| Compound | Space group | Case | Theory | Remark | Result |
|---|---|---|---|---|---|
| a-SiO2 slab with 4.1 surface OH per nm² | - | WF6 adsorbed on a full inhibitor layer of (dimethylamino)trimethylsilane (bound by SiMe3(NMe2) + H* → SiC3H9* + C2H7N; 2.8 per nm²), less one molecule per cell,, 1.45 nm² cell, gas at 10 Pa | transition-state theory on HSE06-D3(BJ)//r²SCAN+rVV10 | not checked against measurements; one patch of a glass that a learned potential made; the slab has a lower form; with estimated vibrations | log10 of the equilibrium site occupancy (fraction of sites) by the intact molecule at 400 °C, neglecting reactions -9.0 |
| a free-standing (-101) film of 8 cation layers cut from monoclinic (P21/c) ZrO2 | - | at -1.5% biaxial strain, bare | r²SCAN+rVV10 | not checked against measurements; the k-mesh can miss a band edge | VBM depth below the mean vacuum level of the two faces 6.58 eV; electron affinity E_vac − EC (avg. of both sides) 2.54 eV; computed band-gap energy (counting any surface states) 4.0 eV |
| Cu2Al3 | P-3m1 | Cu_i defect | PBEsol + transition-state theory with r²SCAN vibrations | the same calculation in r2SCAN missed its lab check on diffusion in compounds; a lower path may exist | log10 of the defect diffusion coefficient along the c axis in cm²/s at 300 °C -14.4 |
| polar orthorhombic HfO2 (space group 29) with cation-site Ba at 3.12% and compensating O vacancies on 1.56% of the O sublattice | - | (111) film at -2% biaxial strain, one quasi-random Hf31BaO63 cell | r²SCAN | not checked against measurements | average clamped static dielectric constant 20.9; static relative permittivity εr along the film normal at constant strain 22.6; direction-averaged optical permittivity 4.70; long-axis (a) static dielectric constant, strain-clamped 18.7; εb at fixed strain (static) 21.6; static dielectric constant along the polar c axis at fixed strain 22.3 |
| clean TiN(100) slab | - | C atom (bonded to 3 H and C) of intact adsorbed BuOH, coverage 0.86 per nm² | r²SCAN ΔSCF on r²SCAN+rVV10 geometries | not checked against measurements | initial-state part of the C 1s shift (relative to C bonded to 3 H and C in gaseous BuOH, after adding the adsorbate-free surface's work function) 0.64 eV |
| reaction Ir(MeCp)(cod)(g) + 14 (CH3)2NNH2(g) → Ir(s) + 14 CH3NCH2(g) + 14 HCN(g) + 47/2 H2(g) | - | cod: 1,5-cyclooctadiene | rev-vdW-DF2 | this method missed its lab check, putting depositions too far uphill | reaction energy (electronic) 26.17 eV; reaction free energy at 200 °C with each gas at 1 bar -6.31 eV; reaction free energy at 300 °C with each gas at 1 bar -11.64 eV; reaction free energy at 400 °C with each gas at 1 bar -17.06 eV |
| gaseous Ta(NtBu)F2 | - | name: (tert-butylimido)difluorotantalum | binary-encounter-Bethe (BEB) theory on Hartree-Fock orbitals with an ωB97M-V threshold | not checked against measurements; Hartree-Fock's electronic state may differ from DFT's | peak value of the total electron ionisation cross-section Q_ion 17.9 Å²; E(σ_max) for electron-impact ionization 83 eV |
| single Si adatom on the mixed Si/Ti-terminated C49-TiSi2(130) surface | - | ideal cut, lowest-energy termination | PBEsol | not checked against measurements; this ideal face wouldn't be stable in equilibrium | effective energy of formation at 300 °C with respect to the bulk stoichiometric crystal -0.29 eV |
| amorphous InGaZnO4 generated with a cooling rate of 3 K/ps | - | In atom (neighbours O at 2.08, 2.15, 2.19, 2.24 and 2.30 Å; nearest metal Zn at 3.08 Å; 2.65 Å from the defect) at interstitial H (charge +1; as a hydroxyl; nearest metals Zn at 2.4 Å, In at 2.6 Å, In at 2.7 Å, Zn at 2.9 Å and Zn at 3.0 Å) | r²SCAN | not checked against measurements; a learned potential made the glass; without the cell's charged background, about 0.2 eV higher per unit of positive charge; with the core hole its sign may differ | initial-state In 1s binding energy relative to the average for indium in the defect-free film 0.60 eV; initial-state chemical shift of the In 1s XPS binding energy from the same atom's defect-free value 0.44 eV |
| gas-phase reaction [AlH2Cl]2 → 2 AlH2Cl | - | - | r²SCAN-D4//PBE0-D3(BJ) | not checked against measurements | dissociation enthalpy at 298 K 134.5 kJ/mol |
| amorphous InGaZnO_x (In/Ga/Zn molar ratio 10/1/1) | - | In atom (bonded to 6 O; 2.24 Å from the defect) at an O vacancy (charge +2; the missing O was bonded to 3 In and 1 Zn; nearest metals Zn at 2.1 Å, In at 2.2 Å, In at 2.3 Å, In at 2.3 Å and Ga at 3.4 Å) | r²SCAN | such values missed their lab check, which had only other elements; a learned potential made the glass | quadrupole coupling constant C_Q of ¹¹⁵In 226 MHz; EFG asymmetry parameter η 0.42 |
| WSe2 (4 layers, stacked AbA BcB CaC AbA) | - | sites lettered from the bottom, anions in capitals, in an applied vertical field D/ε0, positive upward, atoms held fixed | r²SCAN+rVV10 | not checked against measurements | computed electronic band gap with a field of 2 V/nm applied 0.878 eV |
| cubic diamond (C) | - | B_i defect, charge +1, Cs but nearly C2v symmetry, local vibrational mode: the highest of 2, mainly a stretch of C-B | r²SCAN | the structure may be metastable in r2SCAN | ν_harm 1834 cm⁻¹; harmonic vibrational frequency with the defect's ¹¹B replaced by ¹⁰B 1880 cm⁻¹; harmonic wavenumber for ¹²C → ¹³C isotopic substitution at a site 1.32 Å from the B atom of the defect 1801 cm⁻¹ |
| amorphous In-Ga-Zn oxide (In:Ga:Zn = 1:3:2) | - | O atom (bonded to 2 In, 1 Ga and 1 Zn at 1.87 to 2.24 Å), defect-free, quenched sample 2 | LAK on r²SCAN geometries | such values missed their lab check; a learned potential made the glass | ¹⁷O quadrupole coupling constant (C_Q) -2.46 MHz |
| MgCl2(10-14) surface | - | ligand transfer Cl* + H(Me2amd) → Me2amd* + HCl (Me2amd = N,N'-dimethylacetamidinate), which hands Me2amd to a top Mg atom (originally bonded to 5 Cl), 1.56 nm² cell | r²SCAN+rVV10 | this method missed its lab check on barriers; a lower path may exist; the saddle may be that of another motion | Ea from the adsorbed state 2.13 eV; transition-state energy relative to the separated reactants 0.67 eV; barrier for the reverse step, starting from the adsorbed products 0.28 eV |
| bare monoclinic HfO2(-111) | - | one impact of a neutral 25 eV He atom, incident along the normal, aimed at a point 0.1 Å from the highest Hf atom, on a line that passes 1.69 Å from O at the top and 0.10 Å from Hf 0.9 Å below the top, slab at 0 K | r²SCAN molecular dynamics | one trajectory, not a mean | maximum helium penetration past the outermost surface atom (negative if short of it) -0.10 angstrom; projectile–Hf distance of closest approach 1.01 angstrom; projectile–O distance of closest approach 1.73 angstrom; maximum recoil energy of any O target atom 0.19 eV; maximum recoil energy of any Hf target atom 2.01 eV |